| formula | symmetry | system | method | remark | result | measured |
|---|---|---|---|---|---|---|
| MgV2O5 | Cmcm, #63 | - | Boltzmann equation in r2SCAN+U | without scattering by spins | ratio of maximum to minimum directional lattice thermal conductivity at 300 K from the Boltzmann transport equation with r2SCAN+U 1.50; lattice thermal conductivity along the least conductive direction at 300 K (BTE, r2SCAN+U) 4.82 W/m-K; average lattice thermal conductivity at 300 K (r2SCAN+U) 6.30 W/m-K | - |
| Ti5Ga3B | P6_3/mcm, #193 | (21-30)-oriented surface | r2SCAN | - | electron work function 4.6 eV | - |
| TlPr3O6 | Cmc2_1, #36 | - | r2SCAN | 4f moments left out | net spin moment 0.0 μB/atom | - |
| CuZn2GaTe4 | I-42m, #121 | - | HSEsol | without LO-TO splitting | maximum zone-center phonon frequency (no LO-TO splitting) 210 1/cm | - |
| Rb3Ag3P2 | R-3m, #166 | - | HSE06 | - | theoretical smallest direct band-gap energy Eg,dir 2.00 eV | - |
| CaB2C6 | Fmm2 | - | r2SCAN | - | G 89 GPa; elastic modulus (E) 220 GPa | - |
| Mg2CdSe3 | Cmc2_1, #36 | carriers: holes | PBEsol, with HSE06's band energies | - | μp along the axis of maximum hole mobility, from full matrix elements 21 cm² V⁻¹ s⁻¹; weighted hole mobility μ(m*_DOS/me)^(3/2) 46 cm² V⁻¹ s⁻¹; hole momentum relaxation time 15 fs; magnitude of the Seebeck coefficient at a hole concentration of 10¹⁸ cm⁻³ in that model 530 μV/K; acoustic-phonon share of the inverse hole mobility 1/μh (nearest 5%) 10 %; HSE06 valence-band density-of-states mass 1.74 mₑ | - |
| MgZn2S3 | Cmc2_1, #36 | start: r²SCAN | GW (G₀W₀@r2SCAN) | - | theoretical VBM–CBM gap 4.3 eV | - |
| MgSb2O6 | P-31m | - | r2SCAN | - | bulk modulus K 129 GPa | - |
| B1 calcium oxide | - | - | r2SCAN | - | phononic thermal conductivity κph parallel to the crystallographic a axis at 300 K from the BTE at the r2SCAN level 28.25 W/m-K; phonon thermal conductivity along b at 300 K from r²SCAN Boltzmann transport calculations 28.25 W/m-K; lattice contribution to the c-axis thermal conductivity at 300 K from Boltzmann transport theory at the r2SCAN level 28.25 W/m-K; mean free path above which phonons carry half of the heat at 300 K (Boltzmann transport, r²SCAN) 33.5 nm; average lattice thermal conductivity κL at 300 K without isotope scattering (Boltzmann transport equation, r2SCAN) 29.46 W/m-K; 4ph scattering rate Γ_4ph normalised by the total rate for heat-carrying modes at 300 K (BTE with r2SCAN force constants) 10.2 % | thermal conductivity 13.9 W/(m K) (ceramic, pore-free), thermal conductivity 14 W/(m K) (ceramic, pore-free) |
| NiTeO4 | P21/c | temperature: 300, mass of: Te, mass: 184.0 | Boltzmann equation in r2SCAN+U, with Te's mass set to 184 | without scattering by spins | Tr(κph)/3 at T = 300 K from the phonon Boltzmann equation at the r2SCAN+U level, with one atomic species assigned a different mass 19.96 W/m-K; largest eigenvalue of the κl tensor at 300 K (Peierls–Boltzmann equation, r2SCAN+U, mass of one species rescaled) 27.29 W/m-K; minimum over directions of the lattice thermal conductivity κl at 300 K from r2SCAN+U Boltzmann transport with mass substitution on one element 14.90 W/m-K; κL,max/κL,min at 300 K with the mass of one element modified (r²SCAN+U, BTE) 1.83; r2SCAN+U BTE mean phonon thermal conductivity κph at 300 K with no isotope disorder and the mass of one element substituted 20.65 W/m-K; κ_lat(300 K) along the a axis from the BTE with r2SCAN+U force constants and mass substitution on one element 14.96 W/m-K | - |
| ordered Mg0.5Zn0.5Te | Pmn2_1, #31 | - | r2SCAN+rVV10 | - | phononic thermal conductivity κph parallel to the crystallographic a axis at 300 K from the BTE at the r2SCAN level 11.95 W/m-K; phonon thermal conductivity along b at 300 K from r²SCAN Boltzmann transport calculations 10.35 W/m-K; lattice contribution to the c-axis thermal conductivity at 300 K from Boltzmann transport theory at the r2SCAN level 10.63 W/m-K; mean free path above which phonons carry half of the heat at 300 K (Boltzmann transport, r²SCAN) 269.7 nm; average lattice thermal conductivity κL at 300 K without isotope scattering (Boltzmann transport equation, r2SCAN) 11.33 W/m-K; 4ph scattering rate Γ_4ph normalised by the total rate for heat-carrying modes at 300 K (BTE with r2SCAN force constants) 18.0 % | - |
| ScHf3 | Pm-3m | - | r2SCAN, from the Fermi surface | - | average plasma frequency ωp 4.25 eV | - |
| face-centered tetragonal indium | - | - | PBEsol | - | net spin moment 0.0 μB/atom | - |
| Y6C2N | C2/m | - | r2SCAN | - | volume 22 A^3/atom | - |
| InAl2As3 | Cc, #9 | - | r2SCAN+rVV10 | - | net spin moment 0.0 μB/atom | - |